Computed values

According to r2SCAN+rVV10, BaSr2CaTe4 (P2/m) (temp. 600 K) has a frequency below which phonons contribute 50% of κL of 43 cm⁻¹ and a frequency below which phonons contribute 90% of κL of 86 cm⁻¹. According to HSE, Nd3CuSnS7 (P63) has a clamped-ion dielectric permittivity ε(∞) of 6.59, an index of refraction of 2.57, a birefringence Δn of 0.043, a normal-incidence reflectivity from ε∞ of 0.193 and an electronic polarisability of 42.6 Å³ per formula unit. At the r²SCAN level, Y2ZnTiO6 (R3) shows a root-mean-square displacement of oxygen along the c axis at 298 K of 0.088 Å and an rms thermal displacement of O atoms normal to the c axis at 298 K of 0.079 Å. At the HSE06+SOC level, holes in AuSbTe (C2/c) shows a Seebeck coefficient at 300 K and a carrier concentration of 1e+18 cm⁻³ of 576 uV/K, a Seebeck coefficient at 300 K and a carrier concentration of 1e+19 cm⁻³ of 380 uV/K, a Seebeck coefficient at 300 K and a carrier concentration of 1e+20 cm⁻³ of 190 uV/K and a Seebeck coefficient at 300 K and a carrier concentration of 1e+21 cm⁻³ of 43 uV/K. According to r2SCAN+rVV10 and r2SCAN, ZrTe5 (Cm) has a second-order elastic constant C44 of 11.5 GPa, a second-order elastic constant C55 of 4.5 GPa, a second-order elastic constant C66 of 24.8 GPa, a second-order elastic constant C15 of 0.9 GPa, a second-order elastic constant C25 of -0.1 GPa and a second-order elastic constant C35 of 1.0 GPa. According to HSE06+SOC, CB electrons in CuPt-ordered InAs0.5P0.5 (R3m) has a highest power factor normalised by the relaxation time at 300 K of 0.89 ×10¹⁰ W/(m K² s), a highest power factor normalised by the relaxation time at 600 K of 2.4 ×10¹⁰ W/(m K² s) and a highest power factor normalised by the relaxation time at 900 K of 4.5 ×10¹⁰ W/(m K² s). At the r2SCAN+U+rVV10 level, RbCoCl3 (P63/mmc) (temp. 300 K) shows a phonon thermal conductivity along the a axis of 0.65 W/(m·K), a lattice thermal conductivity along the b axis of 0.65 W/(m·K) and a lattice thermal conductivity κl in the c direction of 2.6 W/(m·K). At the r2SCAN+SOC level, CB electrons in Mg2Ge2As3P (C2) shows a Seebeck coefficient at 300 K and a carrier concentration of 1e+18 cm⁻³ of -383 uV/K, a Seebeck coefficient at 300 K and a carrier concentration of 1e+19 cm⁻³ of -250 uV/K, a Seebeck coefficient at 300 K and a carrier concentration of 1e+20 cm⁻³ of -159 uV/K and a Seebeck coefficient at 300 K and a carrier concentration of 1e+21 cm⁻³ of -67 uV/K.